Computed values

HfTa₂NbC₄ (space group Pmm2, no. 25), Zr incorporated on the Ta sublattice (Zr_Ta) (site 2 of 2), 1 in every 8 substituted
functional: HSE12
density of states within about 0.4 eV of the Fermi level: 0.247 states/eV per atom